Calculated properties

P occupying Si sites at the coincidence-lattice interface of tetragonal WSi2(110) against Ta-terminated TaN(0001) (WC structure), Γ = 1/0.71 atoms/nm², 4:9 interface supercell, twisted by 0.2°, TaN lattice strained 3.1% and 2.3% / RPBE (remark: not checked against measurements; an idealized interface, with no sites tried inside the TaN) / E_seg at the most stable segregation site, relative to a substitutional site in bulk WSi2 (negative if bound) -0.59 eV